| Compound | Space group | Theory | Static dielectric constant κ | expt. |
|---|---|---|---|---|
| Th2N2Te | I4/mmm | r²SCAN | 32 | - |
| NaSO2 | P2/c | r²SCAN | 6 | - |
| lutetium pyrosilicate (Lu2Si2O7) | C2/m | r²SCAN | 8 | - |
| Pm2O3 | Ia-3 | r²SCAN | 14 | - |
| lutetium calcium oxyborate (Ca4LuO(BO3)3) | Cm | r²SCAN | 10 | - |
| Nb4VO12 | P1 | r2SCAN+U and HSE06 | 37 | - |
| BiMn(BO3)2 | P-1 | r2SCAN+U and HSE06 | 18 | - |
| Ag2GeF8 | C2/m | r2SCAN+rVV10 and HSE06 | 8 | - |
| ordered Mg0.5Hg0.5Se | I-42d | r2SCAN and r2SCAN+rVV10 | 13 | - |
| selenium monosulfide (SeS) | P212121 | r2SCAN and r2SCAN+rVV10 | 7 | - |
| rock-salt NaBr | Fm-3m | r2SCAN and r2SCAN+rVV10 | 6 | static permittivity = 6.38 |
| BaSe2F10 | C2/c | r2SCAN and r2SCAN+rVV10 | 8 | - |